Crystal & Symmetry & System & Theory & Result \\
\hline
Sc2Co3Al (10-11) & R-3m & - & r²SCAN+rVV10 & γ_surf 2.18 J/m2 \\
Hf3Al3C5 & P63/mmc & neutral C vacancy, C-rich & DFT-r2SCAN & defect formation energy 2.52 eV \\